First-principles data

Task: estimate the HISS result for a Coᵢ center in baddeleyite-type hafnium oxide (net spin moment: 1 μB for charge 0, 0 μB for charge -1) (remark: a lower electronic state was found; the host also self-traps holes; such values missed their lab check).
Answer: vertical emission energy if radiative (hole capture at charge -1) 5.00 eV

Q: What does r²SCAN give for Ge(Ga)-Hᵢ in wurtzite gallium nitride in #186 (spin-polarized, total moment 1 μB at charge state +1 and 0 μB at charge state 0, not the lowest-energy structure but a metastable one at charge state +1) (remark: one charge is never the lowest (negative U); the pair isn't bound at some charges; such energies were too low in their lab check)?
A: The vertical emission energy if radiative (electron capture at charge +1) is 0.47 eV and the vertical photoionization energy (hole release from charge +1) is 1.89 eV.

Q: What does HSE give for Os on Si's site in beta-Si3N4 in P63/m (net spin 1 μB at charge -1 and 0 μB at charge -2, in a metastable form at charge -1) (remark: one charge is never the lowest (negative U); the spin is unsure; such energies were too low in their lab check)?
A: The vertical emission energy if radiative (electron capture at charge -1) is 2.95 eV, the vertical photoionization energy (electron release from charge -2) is 4.52 eV, the vertical emission energy if radiative (hole capture at charge -2) is 1.24 eV and the vertical photoionization energy (hole release from charge -1) is 2.82 eV.

Q: What does HSE give for a Niᵢ center in 4H-silicon carbide (net spin moment: 1 μB for charge +1, 0 μB for charge 0) (remark: such energies were too low in their lab check)?
A: The vertical emission energy if radiative (electron capture at charge +1) is 2.00 eV, the vertical photoionization energy (electron release from charge 0) is 2.82 eV, the vertical emission energy if radiative (hole capture at charge 0) is 0.32 eV and the vertical photoionization energy (hole release from charge +1) is 1.14 eV.

Task: estimate the DD-r2SCAN result for interstitial C in β-Ga2O3 in C2/m (net spin 1 μB at charge +1 and 0 μB at charge 0, in a metastable form at charge +1) (remark: one charge is never the lowest (negative U); such values missed their lab check).
Answer: vertical emission energy if radiative (electron capture at charge +1) 0.55 eV and vertical photoionization energy (electron release from charge 0) 3.26 eV

Task: estimate the DD-r2SCAN result for P on O's site in alpha-quartz SiO2 in P3221 (net spin 1 μB at charge +4 and 0 μB at charge +3, in a metastable form at charge +4) (remark: it has rearranged away from the named sites; one charge is never the lowest (negative U); an unsure charge correction; such values missed their lab check).
Answer: vertical emission energy if radiative (electron capture at charge +4) 5.39 eV and vertical photoionization energy (hole release from charge +4) 5.19 eV

Q: What does HSE give for a Be(Si) center in c-silicon (net spin moment: 1 μB for charge -1, 0 μB for charge -2) (remark: such energies were too low in their lab check)?
A: The vertical emission energy if radiative (electron capture at charge -1) is 0.58 eV and the vertical photoionization energy (hole release from charge -1) is 0.56 eV.